Simulation summary

Compound, Space group, Method, Remark, Result
Cu₂GaAlO₄, "P2/m, No. 10", PBE, -, minimum first-shell distance around O 1.875 Å; maximum first-shell bond length around oxygen 2.023 Å
NaLiMo₂O₄, "C2/m, No. 12", PBEsol, -, minimum first-shell distance around O 2.043 Å; maximum first-shell bond length around oxygen 2.398 Å
VP₂O₇, "P2₁/c, No. 14", PBEsol, -, minimum first-shell distance around O 1.511 Å; maximum first-shell bond length around oxygen 1.604 Å
monoclinic ZrO2, P21/c, PBEsol, -, minimum first-shell distance around O 2.050 Å; maximum first-shell bond length around oxygen 2.252 Å
WMoO6, Pc, r2SCAN, -, minimum first-shell distance around O 1.731 Å; maximum first-shell bond length around oxygen 1.915 Å
ordered Mg₀.₅Zn₀.₅O, "Cm, No. 8", PBEsol, -, minimum first-shell distance around O 1.960 Å; maximum first-shell bond length around oxygen 1.992 Å
ordered Hf₀.₅Zr₀.₅O₂, "Pc, No. 7", PBEsol, -, minimum first-shell distance around O 2.030 Å; maximum first-shell bond length around oxygen 2.242 Å
In₃Cu₅O₄, "C2, No. 5", r2SCAN, -, minimum first-shell distance around O 1.812 Å; maximum first-shell bond length around oxygen 1.879 Å
LiO₈, "C2/m, No. 12", PBE+D3(BJ), doubtful, minimum first-shell distance around O 1.244 Å
monoclinic InGaO₃, -, PBE, -, minimum first-shell distance around O 1.850 Å; maximum first-shell bond length around oxygen 1.898 Å
Mg₂GeSiO₆, "Cc, No. 9", PBEsol, -, minimum first-shell distance around O 1.614 Å; maximum first-shell bond length around oxygen 1.799 Å
Li₄TiCO₆, "C2, No. 5", r2SCAN, -, minimum first-shell distance around O 1.270 Å; maximum first-shell bond length around oxygen 1.931 Å